{"formula": "α-alumina", "sg": "R-3c", "case": "Ir_i, charge 0, spin 1/2, about C1 symmetry, nucleus: O with 4 Al at 1.90 to 2.00 Å and 1 Ir at 2.48 Å, 2.48 Å from the atom with the most spin", "xc": "r²SCAN on HSE06 geometries", "remark": "this charge is never the stable one; the sign means little, as η is near 1", "¹⁷O C_Q [MHz]": -1.35}
{"formula": "P on Si's site with added H near the interface of SiO2 on Si(001)", "case": "7.8 Å into the Si from interface 1", "xc": "r²SCAN", "remark": "one site in one model; shallow levels aren't counted; the passivant doesn't stay bonded at the defect", "preferred charge state for a Fermi level at the Si valence-band edge [e]": 2, "q(E_F = E_C), Si [e]": 0.00}
{"formula": "bare C54-phase TiSi2(001)", "case": "surface Ti atom (bonded to H and 8 Si, and to C of the adsorbate; level with the adsorbate-free surface's top heavy atom) beside intact adsorbed dicobalt hexacarbonyl tert-butylacetylene, adsorbed at an areal density of 0.64/nm²", "xc": "RPBE ΔSCF on r²SCAN+rVV10 geometries", "remark": "its lab check passed, but had no case like this; the thin slab distorts; the surface is metastable, as it has a lower form; partly dissociated, with a bond stretched by over 18%", "E_B(Ti 2p3/2) − E_B(substrate Ti 2p3/2) [eV]": 0.38}
{"formula": "MgAl2O4 in non-crystalline form", "case": "one He atom, at one cell's bottleneck, in a ring of 3 Al, 1 Mg and 4 O atoms, centred 1.79 Å from the nearest atom of the undisturbed glass, closest contact He to Al 1.87 Å", "xc": "r²SCAN+rVV10", "remark": "a learned potential made the glass", "hop length [Å]": 5.4, "largest net atomic displacement in the glass network on barrier crossing [Å]": 0.2, "single-jump E_a from the less stable side (coarser settings) [eV]": 0.71, "energy barrier for that single jump from its lower-energy side at coarser settings [eV]": 1.68}
{"formula": "O vacancy in the vicinity of the a-SiO2/a-Al2O3 interface", "case": "6.1 Å into the amorphous SiO2 from interface 1, total charge 0, reaction: among the atoms of Si-Si + H2O, a step that breaks O-H and forms Si-H", "xc": "r²SCAN", "remark": "one path at one site in one model; may include a change elsewhere in the stack; the start is hardly a minimum; not checked against measurements", "energy of reaction (final minus initial state) [eV]": -3.49}
{"formula": "gallium zinc oxide (amorphous, 1 Ga per 5 Zn)", "case": "O atom (bonded to 1 Ga and 2 Zn; 3.54 Å from the defect) at interstitial H (charge -1; as a hydroxyl; nearest metals Zn at 2.5 Å, Zn at 2.5 Å, Zn at 2.6 Å, Zn at 2.6 Å and Zn at 2.9 Å)", "xc": "r²SCAN", "remark": "not checked against measurements; a learned potential made the glass; it may ionize in a larger cell; metals trap two of the electrons, and in HSE06 such forms are almost never as stable as charge +1; includes a lasting rearrangement of the glass; without the cell's charged background, about 0.2 eV higher per unit of positive charge; with the core hole its sign may differ", "initial-state O 1s binding energy relative to the average for oxygen in the defect-free film [eV]": -0.20, "initial-state chemical shift of the O 1s XPS binding energy from the same atom's defect-free value [eV]": -0.17}
{"formula": "α-quartz SiO2(0001) with a geminal silanol density of 9.7 nm⁻²", "case": "band of the bend of OH bonded to Si (mixed with the symmetric Si-O stretch of OH bonded to Si; the lower in wavenumber of 2 such; one mode per cell) at the reacting site after the step O-H* + HfCl4 → O-HfCl3* + HCl, supercell cross-section 1.4 nm²", "xc": "rev-vdW-DF2", "remark": "not checked against measurements; the product may have lower forms; less sure, as it couples to atoms that were held", "surface-normal component of the infrared intensity per cell [km/mol]": 56}
{"formula": "perovskite SrZrO3:Hf (4 Hf_Zr per 8 f.u.)", "case": "monodomain at 0 K and constant strain, one unstressed quasi-random configuration, SG P-1, pseudocubic lattice parameters a ≤ b ≤ c", "xc": "r²SCAN+rVV10 with PBEsol's Born charges and ε∞", "remark": "not checked against measurements", "differential permittivity along a averaged over fields from −1 to +1 MV/cm": 31.6, "field-induced polarization along a at 1 MV/cm [μC cm⁻²]": 2.71, "energy-storage density W at E = 1 MV/cm (E ∥ a) [J/cm³]": 1.34}
{"formula": "transition state for the gas-phase ligand-exchange reaction RuCl2(CO)3 + Al(CH3)3 → Ru(CH3)Cl(CO)3 + Al(CH3)2Cl", "case": "reaction step 2 of 2 on the singlet potential energy surface", "xc": "ωB97X-V", "Ru–Cl distance (bond broken in the reaction) [Å]": 3.55, "Mayer bond order for the ruthenium–chlorine bond that undergoes cleavage in the reaction": 0.05, "Al–C distance (bond broken in the reaction) [Å]": 2.86, "Mayer bond order for the aluminum–carbon bond that undergoes cleavage in the reaction": 0.14, "r(Ru–C) for the bond made in the reaction [Å]": 2.11, "ruthenium-carbon bond order from Mayer analysis for the bond that the reaction forms": 0.99}
{"formula": "amorphous InGaZnO_x (In/Ga/Zn molar ratio 3/1/1)", "case": "O atom (bonded to 3 In at 2.05 to 2.09 Å), no defects, quench #6", "xc": "HSE06 on r²SCAN geometries", "remark": "such values missed their lab check; a learned potential made the glass", "¹⁷O C_Q [MHz]": 3.96}
{"formula": "hexagonal germanium dioxide", "case": "Hf_Ge–V_Ge, charge -1, spin 1/2, about C1 symmetry, nucleus: O with 1 Ge at 1.70 Å and 1 Hf at 2.02 Å, part of the defect, 3.42 Å from the atom with the most spin", "xc": "PBEsol on HSE06 geometries", "Fermi contact hyperfine coupling a_iso of ¹⁷O [MHz]": 0.03, "A_dip(¹⁷O) (A∥ = A_iso + 2A_dip) [MHz]": -0.18, "¹⁷O C_Q [MHz]": -6.25, "spin-up minus spin-down electron count in the atom's Voronoi cell [electrons]": 0.000}
{"formula": "a single Ir adatom on monolayer WSe2 under 3% of biaxial tension", "xc": "r²SCAN+rVV10", "nearest Se neighbor distance at the minimum-energy binding site [Å]": 2.36, "vertical distance above the outermost atom of the clean surface, at the minimum-energy site [Å]": 1.08, "Bader charge in the most favourable adsorption site [e]": -0.11, "magnitude of the Hirshfeld atomic spin population N↑ − N↓ of the adatom at the minimum-energy site [μB]": 0.65}
{"formula": "uncovered (110) face of molybdenum", "case": "band of the symmetric Mo-C stretch of CH bonded to two C and two Mo (mixed with the skeletal bend at CH bonded to two C and two Mo; Mo-C stretch of CH bonded to two C and Mo; one mode per cell) at the reacting site before the step C5H5* + H* → CpH (earlier: CpH dissociates at a bond to H), supercell cross-section 1.1 nm²", "xc": "GGA-PBEsol", "remark": "such values missed their lab check in r2SCAN+rVV10", "ν̃_harm [cm-1]": 372}
{"formula": "interstitial O near the interface of SiO2 on Si0.75Ge0.25(001) strained to Si", "case": "0.1 Å deep in Si0.75Ge0.25 from interface 1, bonded to 2 Si in the 0 charge state and to 2 Si in the -2 state", "xc": "HSE", "remark": "one site in one model", "net spin magnetic moment in charge state 0 [μB]": 0.00, "d(O–Si), shortest bond of the O atom, q = 0 [Å]": 1.615, "Q(O) from IAO analysis, charge state 0 [e]": -0.90}
{"formula": "B on Si's site with added H near the interface of pseudomorphic Si0.75Ge0.25 on Si(001)", "case": "located in Si, interface 1 at a distance of 0.7 Å", "xc": "HSE", "remark": "one site in one model; not checked against measurements", "passivation reaction energy E_r (products minus reactants) using H2 molecules as the reference, with the Fermi level halfway between the Si0.75Ge0.25 band edges [eV]": 0.71}
{"formula": "gaseous ReO2F3", "case": "name: trifluorodioxorhenium", "xc": "CCSD(T)//ωB97X-D3(BJ)", "remark": "not checked against measurements", "vertical IE [eV]": 13.68, "IP_ad [eV]": 13.04, "EA_v [eV]": 2.43, "adiabatic EA [eV]": 3.07, "anion vertical detachment energy [eV]": 3.52}